PBEsol on HSE06 geometries predicts that N on O's site next to Zn on In's site in bixbyite In2O3 (space group Ia-3) (charge +3, spin 1/2, on the In site with 6 O at a mean 2.19 Å, about C1 symmetry, nucleus: In with 5 O at 2.07 to 2.17 Å, 3.69 Å from the atom with the most spin) (remark: the sign means little, as η is near 1) has a NQCC of ¹¹⁵In of -181 MHz.